Formula  System  Functional  Remark  Result
clean Si(001)-2×1, calculated in a cell of four dimers  reaction SiHCl3(g) → SiHCl2* + Cl* (dissociative adsorption; the two halves go to the two atoms of one dimer) at whichever two nearby dimer atoms give the lowest path (bare Si and bare Si), 1.18 nm² cell  r2SCAN+rVV10  not checked against measurements  adsorption energy before reaction (negative if bound) -0.40 eV; reaction energy (from the separated reactants to the product) -2.45 eV
α-cristobalite SiO2(101) with 4.9 single silanols per nm²  reaction O-HfCl3* + iPrOH → O-HfCl2(OiPr)* + HCl (co-reactant's ligand exchange; following O-H* + HfCl4 → O-HfCl3* + HCl; the grafted Hf is bonded to one O and one OH of the surface), 1.63 nm² cell  HSE06-D3(BJ)//r2SCAN+rVV10  not checked against measurements  adsorption energy before reaction (negative if bound) -1.18 eV; reaction energy (from the separated reactants to the separated products) 0.05 eV; reaction energy (from the separated reactants to the separated products, at the best site found) -0.08 eV; reaction energy (from the separated reactants to the adsorbed products, before desorption) -0.27 eV; desorption energy of the gaseous product 0.32 eV